Ca5LaPt6 (space group Cmmm) / DFT (r2SCAN) / atomic volume: 21.5 A^3/atom
TaIr3Ga2 (space group P4/mmm) / DFT (r2SCAN) / wavelength of the dip in reflectivity: 400 nm / reflectance R(λ_dip): 42 %
tetragonal potassium copper trifluoride (space group I4/mcm) / hybrid DFT (HSE06) / calculated band-gap energy: 4.43 eV
cobalt dititanate (space group C2/c) / r²SCAN+U / energy above the convex hull: 25 meV/atom / calculated density: 4.58 g/cc